Computed values

With r2SCAN+rVV10, we obtain for the band of the rock of NH2 bonded to two Ru (2 modes per cell) at the reacting site after the step N2H4 → NH2* + NH2* (N2H4 dissociates at its N-N bond) on bare Ru(0001) (1.0 nm² cell) (remark: such values missed their lab check in r2SCAN+rVV10; the product may have lower forms) an intensity-weighted band centre (harmonic) of 643 cm^-1 and a vibrational wavenumber in the harmonic approximation with hydrogen exchanged for deuterium of 477 cm^-1.

With one-shot HSE06 on r2SCAN+rVV10 orbitals and geometries, we obtain for a free-standing (100) film of 8 cation layers cut from polar orthorhombic (Pmn21) HfO2 (indexed on a 3.4 × 5.1 × 3.8 Å cell, with 2 H2O taken up on each face per 39 Å² cell) (remark: not checked against measurements; sensitive to the arrangement of H; the k-mesh can miss a band edge) an Eea relative to the bulk conduction-band edge (mean of both sides) of 2.17 eV.

Calculations on gaseous Sb(CF3)3 (name: tris(trifluoromethyl)antimony) with G0W0@ωB97X-D3(BJ)//ωB97X-D3(BJ) (remark: not checked against measurements) yield an ionisation energy of occupied level 14, counted from the highest, degenerate levels grouped of 40.9 eV.

Calculations on the reaction O-H* + O-Mn(C5H5)* → (O)2Mn* + CpH (later ligand exchange; following O-H* + MnCp2 → O-Mn(C5H5)* + CpH; the grafted Mn is bonded to one O and one OH of the surface) on amorphous SiO2 with 4.1 OH per nm² (1.45 nm² cell) with transition-state theory on RPBE//r2SCAN+rVV10 (remark: r2SCAN+rVV10 missed its lab check on barriers; one patch of a glass that a learned potential made) yield a log10 of the rate constant in s⁻¹ at 100 °C of 5.3, a log10 of the rate constant in s⁻¹ at 200 °C of 6.8, a log10 of the rate constant in s⁻¹ at 300 °C of 7.8 and a log10 of the rate constant in s⁻¹ at 400 °C of 8.6.

Calculations on a Sb dopant on an Y site (Sb(Y)) in cubic yttrium sesquioxide [Ia-3, #206] (yttrium site having 6 oxygen neighbours, mean distance 2.28 Å, excess of spin-up over spin-down worth 1 μB at charge +1 and 0 μB at charge 0) with DD-r2SCAN (remark: one charge is never the lowest (negative U); the host also self-traps holes; such values missed their lab check) yield a vertical emission energy for recombination of a valence band hole with the defect in charge state 0 of 1.91 eV and an E_opt (vertical), hole photoionization to the valence band from charge +1 of 4.91 eV.

Calculations on the reaction Al(acac)(CH3)2* → Al(CH3)2* + acac* on Co(0001) (acac: acetylacetonate) with harmonic transition-state theory on r2SCAN+rVV10//rev-vdW-DF2 (remark: the same calculation in rev-vdW-DF2 missed its lab check on barriers; its magnetic state may differ from rev-vdW-DF2's; a lower path, on which other bonds change too, may exist; only an estimate, as no saddle converged; further bonds break past the saddle) yield a log10(kf/s⁻¹) at 200 °C of -1.5, a log10(kf/s⁻¹) at 300 °C of 1.0, a log10(kf/s⁻¹) at 400 °C of 2.7, a log10 of the reverse reaction rate per site in s⁻¹ at unit coverages and 300 °C of 4.7 and a log10 of the reactive sticking coefficient at 300 °C of -5.9.

Calculations on SiH2I2* → SiHI2* + H* on a NiSi(111) slab (Ni/Si-terminated) with a preadsorbed EtCp coverage of 1.9 nm⁻² (cell cross-section 1.54 nm^2) with optB88-vdW//rev-vdW-DF2 (remark: the same calculation in rev-vdW-DF2 missed its lab check on clean surfaces' barriers; the saddle has no imaginary mode on a rigid slab) yield an activation energy from the adsorbed reactant of 0.02 eV, an activation barrier for the back reaction starting from separately adsorbed products of 1.36 eV and an energy of the activated complex relative to the reactant in the gas phase of -0.90 eV.

Calculations on an O atom (in CHO2; bonded to C, and to Sn of the surface) of the adsorbed product of the step OH* + HCOOH → O2CH* + H2O on hydroxylated rutile SnO2(110) slab, 4.7 terminal OH and 4.7 μ-OH per nm² (surface concentration Γ = 0.78 nm⁻²) with PBEsol ΔSCF on r2SCAN+rVV10 geometries (remark: its lab check passed, but had no case like this; the product may have lower forms) yield a binding energy Eb of the oxygen 1s level with respect to the vacuum level of the surface without adsorbates (calibrated to one measured line) of 537.36 eV and a XPS chemical shift of O 1s from the substrate component of 1.42 eV.

Calculations on a single interstitial Sb atom in a-Ru80P20 (seeded in the largest open-volume sites and relaxed, site-averaged) with RPBE on r2SCAN geometries (remark: not checked against measurements; a learned potential made the glass) yield an incorporation energy with respect to bulk Sb of 0.95 eV.

With r2SCAN+rVV10, we obtain for the removal of one surface atom as ZrO2(g) on ZrN(100) from a bare start, with 2.4 N per nm² substituted, each by 2 O (0.84 nm^2 surface supercell) (remark: not checked against measurements; a rebuilt layer, which a real surface needn't reach; an upper bound) a ΔE_removal at the most favorable site found, with any ligands drawn from the surface of 7.06 eV.

With optB86b-vdW on r2SCAN geometries, we obtain for interstitial Ag diffusion in ZrB2 (zirconium boride) [P6/mmm, #191] (remark: not checked against measurements; may not be converged with the cell's size; a lower path may be missing) a formation energy of the highest transition state for Ag migration, referenced to bulk Ag of 13.31 eV.

With HSE06 on r2SCAN geometries, we obtain for interstitial Na at the perfect screw dislocation in CdTe (cadmium(II) telluride) [F-43m, #216] (Burgers vector 1/2⟨110⟩, line along ⟨110⟩, core structure: shuffle set, in the middle of a six-membered ring, one defect per 18.5 Å of line) (remark: the same calculation in r2SCAN missed its lab check in Si; the core shifts or is rebuilt, so it depends on the defects' spacing) a segregation energy to the dislocation with EF at VBM + 0.12 eV, sign chosen so that positive means attraction of 0.99 eV and a segregation energy to the dislocation with EF at VBM + 1.41 eV, sign chosen so that positive means attraction of 0.27 eV.

Calculations on aqueous [Co(C5H7O2)(OH)(H2O)3]⁺ (octahedral, singlet, ligand bound by 2 carbonyl O; ligand, in any protonation state: acetylacetonate) with B3LYP-D4/C-PCM with 12 explicit outer waters yield an average cobalt–carbonyl O bond length of 1.870 angstrom, an average Co–O(hydroxide) bond length of 1.876 angstrom, a mean cobalt–oxygen distance for inner-sphere water ligands of 1.966 angstrom, a number of hydrogen bonds accepted from the solute by outer-shell water molecules of 7 and a number of hydrogen bonds accepted from outer-sphere water molecules of 4.

Calculations on an unsupported 6-cation-layer (111) slab cleaved from ferroelectric o-HfO2 (Pca21) (P ∥ c, 1 × (OH⁻ at +P, H⁺ at −P), 2 La_Hf + 1 V_O per 45 Å² cell, dopants in the +P surface cation layer) with r2SCAN+rVV10 (remark: not checked against measurements) yield an energy to incorporate lanthanum from hexagonal La2O3 while expelling monoclinic HfO2 of -1.093 eV per La.

With DD-PBE0 on HSE06 geometries, we obtain for an Y dopant on an Al site (Y(Al)) in 2H-aluminium nitride (charge +1, spin 1/2, about Cs symmetry, nucleus: Al with 4 N at 1.87 to 1.90 Å, 4.53 Å from the atom with the most spin, mean of 2 alike) (remark: the isotropic part lacks core polarization) a ²⁷Al Fermi contact coupling A_iso of 1.10 MHz and a b(²⁷Al) = (A∥ − A_iso)/2 of 1.84 MHz.

With LC-ωPBE-D3(BJ)/SMD//B3LYP-D4, we obtain for the aqueous cleavage of the Si-N bond of SiF3-NHSi(OH)3 (a cluster model of silicon nitride) by acid hydrolysis with H3O⁺ (3 further explicit waters, etchant at 1 mol/L, associative path) (remark: this method missed its lab check; the change with temperature is unreliable; ωB97M-V's Si-N barriers are far below those from measured etch rates) a log10(k_Eyring/s⁻¹) per bond at 80 °C with 1 mol/L etchant of 2.7 and a log10(k_Eyring/s⁻¹) per bond at 160 °C with 1 mol/L etchant of 2.5.

Calculations on the reaction PH2* → PH* + H* on Rh(100) with rev-vdW-DF2 (remark: the saddle is mainly another motion than the bond's breaking) yield a length of the breaking P-H bond in the transition state of 1.43 angstrom, a transition-state imaginary-mode wavenumber with immobile slab atoms, sign dropped of 56 cm^-1, a net atomic Bader charges summed over the adsorbate in the transition state of 0.11 e and a ΔZPE‡ (forward) of -0.03 eV.

Calculations on a Ga atom (bonded to 4 O; 3.66 Å from the defect) at an O vacancy (charge 0; the missing O was bonded to 3 Ga; nearest metals Ga at 1.6 Å, Ga at 2.5 Å, Zn at 2.6 Å, Ga at 2.6 Å and Ga at 3.3 Å) in amorphous In-Ga-Zn oxide (In:Ga:Zn = 1:3:2) with r2SCAN (remark: not checked against measurements; a learned potential made the glass; with the core hole its sign may differ) yield a Ga 1s BE shift (initial state only) vs. mean Ga BE of the defect-free film of -0.11 eV and a Ga 1s BE shift (initial state only, same atom, defective minus pristine) of -0.38 eV.

With r2SCAN+rVV10, we obtain for a ferroelectric Pca2_1 ZrO2(001) film sandwiched between Ti-terminated TiN(111) electrodes under short-circuit conditions (8 cation planes thick, rock-salt TiN strained to fit the film, abrupt single-domain model, polarization counted from cubic fluorite, with 1 O removed for each outermost cation at its top interface, polarized toward the top interface, at the interface that the polarization points away from) (remark: not checked against measurements; the film became distorted at an interface) a 2D density of O(film)···Ti(electrode) close contacts of 22.5 per nm², a minimum O(film)–Ti(electrode) interatomic distance d_min of 2.07 angstrom, an avg. contact length, film O to electrode Ti of 2.15 angstrom, a 2D density of Zr(film)···Ti(electrode) close contacts of 25.0 per nm², a minimum Zr(film)–Ti(electrode) interatomic distance d_min of 2.90 angstrom and an avg. contact length, film Zr to electrode Ti of 3.42 angstrom.

Calculations on an Ag dopant on a Nb site (Ag(Nb)) in ferroelectric lithium metaniobate [R3c, #161] with DD-RSH-CAM yield a r_min(Ag–O), charge state q = -4 of 2.22 angstrom and an off-centre displacement of the Ag atom at charge -4 of 0.08 angstrom.

Calculations on an O vacancy near the interface of SiO2 on the polar faces of Al0.25Ga0.75N (1.4 Å into the amorphous SiO2 from interface 2, the N face, (000-1), of Al0.25Ga0.75N against SiO2, at a site bonded to 2 Si) with HSE06 (remark: one site in one model; not converged with the cell's size; this method missed its lab check) yield an Et − Ev (+2/0), Al0.25Ga0.75N of 1.98 eV, a depth of the (+2/0) level below the Al0.25Ga0.75N conduction band minimum of 1.74 eV, a +2/0 CTL referenced to the VBM of amorphous SiO2 of 2.84 eV and a (+2/0) charge transition level below the CBM of amorphous SiO2 of 4.63 eV.

With r2SCAN molecular dynamics, we obtain for one impact of a neutral 25 eV Ar atom on surface obtained by adding 13.5 Cl atoms per nm² to pristine Si(100) with tilted dimers in p(2×2) order (at normal incidence, lateral offsets 1.76 Å from Cl (2.7 Å down from the top) and 1.50 Å from Si (7.7 Å down from the top), surface at 0 K) (remark: not checked against measurements; one trajectory, not a mean) an outgoing kinetic energy of the scattered argon projectile of 0.93 eV, an E_f/Ei of the scattered Ar of 3.7 %, an exit angle of the scattered Ar from the surface normal of 28 degrees and a change in flight direction of the Ar projectile on reflection of 152 degrees.

With r2SCAN, we obtain for an O atom (bonded to 3 Ga; 2.84 Å from the defect) at an O vacancy holding two H (charge 0; as two H on metals; the missing O was bonded to 2 Ga and 1 Zn; nearest metals Ga at 1.7 Å, Ga at 1.9 Å, Zn at 2.0 Å, Ga at 3.0 Å and Ga at 3.2 Å) in amorphous Ga-Zn oxide (Ga:Zn = 5:1) (remark: not checked against measurements; a learned potential made the glass; with the core hole its sign may differ) an O 1s BE shift (initial state only) vs. mean O BE of the defect-free film of 0.10 eV and an O 1s BE shift (initial state only, same atom, defective minus pristine) of 0.21 eV.

Calculations on a Ru dopant on a Ti site (Ru(Ti)) in rutile (titanium(IV) oxide) (charge +3, spin 1/2, about Cs symmetry, nucleus: Ti with 6 O at 1.88 to 2.14 Å, 3.68 Å from the atom with the most spin, mean of 4 alike) with r2SCAN on HSE06 geometries (remark: hardly checked against measurements for such a metal; in a test radical the isotropic part was over 25% off the all-electron value) yield an isotropic HFCC of titanium-47 of -2.22 MHz and a ⁴⁷Ti anisotropic hyperfine coupling b (A∥ = a + 2b) of -0.31 MHz.

Calculations on thermal ALD of Ni on Ni(111) from Ni(Me-amd)2, then O3, then H2 (doses: 10 Pa for 2 s then 100 Pa for 10 s then 100 Pa for 10 s, with 5 s purges, Me-amd: N,N'-dimethylacetamidinate) with a mean-field microkinetic model on r2SCAN+rVV10//rev-vdW-DF2 (worse than guessing on published processes) (remark: this model missed its lab check; the model has no sink for the precursor's carbon, so any that stays limits growth; no sign that the precursor is stable; the window has gaps) yield a highest temperature of the ALD window, scanned from 50 to 400 °C of 400 °C.

Calculations on H interstitial near the Ge(001) interface with SiO2 (interface 2, 1.0 Å deep in a-SiO2, charge +1 with 1 O neighbours, charge -1 with 1 Ge neighbours, Fermi energy at the germanium valence-band top, H2-molecule reservoir) with r2SCAN (remark: one site in one model; its rebonding leaves an atom further out short of a bond; its depth differs with its charge; not checked against measurements) yield a ΔEf, charge state -1 of 1.13 eV.

Calculations on vacancy-compensated Gd-doped Pca2₁ Hf0.5Zr0.5O2, Gd on 12.5% of cation sites and vacancies on 3.12% of O sites (epitaxially strained to the (001) plane of the polar phase at +2% biaxial strain, in its own lowest-energy orientation, single Hf14Zr14Gd4O62 SQS) with HSE06 on r2SCAN+rVV10 geometries (remark: not checked against measurements; 4f levels left out) yield a calculated energy band gap (counting any defect levels) of 5.28 eV.

With harmonic transition-state theory on RPBE//rev-vdW-DF2, we obtain for the reaction CH3* → CH2* + H* on Si-terminated IrSi(011) (axes b < a < c) precovered with 8.9 CH3 per nm² (cell cross-section 1.57 nm^2) (remark: the layer has a lower arrangement that the search missed) a log10(kf/s⁻¹) at 200 °C of 9.3, a log10(kf/s⁻¹) at 300 °C of 10.0, a log10(kf/s⁻¹) at 400 °C of 10.4 and a log10 of the reverse reaction rate per site in s⁻¹ at unit coverages and 300 °C of 4.5.

With CCSD(T)//ωB97X-D3(BJ), we obtain for the gas-phase oxidative addition Ru(CO)4 + H2S → RuH(SH)(CO)4 (remark: the same calculation in ωB97M-V missed its lab check on transition metals' reaction enthalpies) a 298 K reaction enthalpy of -120.2 kJ mol⁻¹.

With r2SCAN+rVV10, we obtain for a C atom (in C9H24HfN3; bonded to 3 H and N; one of 3 alike) of the adsorbed product of the step O-H* + Hf(NEtMe)4 → O-Hf(NEtMe)3* + HNEtMe on α-Al2O3(0001) chlorinated to 5.1 terminal Cl and 5.1 bridging OH per nm² (surface concentration Γ = 0.73 nm⁻²) (remark: the product may have lower forms) a d_C-H of 1.09 angstrom, a d_C-N of 1.48 angstrom and a height above the topmost non-hydrogen atom of the adsorbate-free surface of -0.1 angstrom.

With HISS, we obtain for a missing N atom neighboring an Al dopant on a Si site (v(N)–Al(Si)) in β-trisilicon tetranitride [P6_3/m, #176] (nitrogen site having 3 silicon neighbours, mean distance 1.74 Å, excess of spin-up over spin-down worth 1 μB at charge -1 and 0 μB at charge -2) (remark: the pair isn't bound at some charges) a total mass-weighted distortion ΔQ (-1/-2) of 1.54 amu^½ Å and a ΔR_max between charge states -1 and -2 of 0.20 angstrom.

With RPBE//rev-vdW-DF2, we obtain for MoBr4 on silicon-terminated tetragonal MoSi2(112) with a pre-existing CH3 coverage of 6.5 per nm² (cell cross-section 1.24 nm^2) (remark: the layer has a lower arrangement that the search missed; may include a further rebuilding of the surface; a rough estimate, and no saddle; the path's top lies elsewhere) an energy cost of forcing the molecule through the layer, with respect to the gas of 2.19 eV.